Calculated properties

formula, space group, system, functional, remark, result
monoclinic AlGa2ScO6, C2/c, -, DFT (PBEsol), -, polycrystalline shear modulus in the Voigt-Reuss-Hill approximation 77.28 GPa; E_Hill 202.1 GPa; νH 0.307
tetragonal CoLaBN, P4/nmm, "(100)-oriented surface, d_slab = 5.5 Å", DFT-LDA, doubtful: it includes the strain energy of another functional's geometry, surface energy σ 2.19 J/m^2
KTcO3, P21/m, "(001) surface, 13.0 Å film", HSE06 hybrid DFT, doubtful: it includes the strain energy of another functional's geometry, surface energy σ 0.13 J/m^2
SrPt4P6, C2/c, "Si substituting for P (site 3 of 3), 1 in 24", HSE06 hybrid DFT, doubtful: it includes the strain energy of another functional's geometry, substitution energy 1.17 eV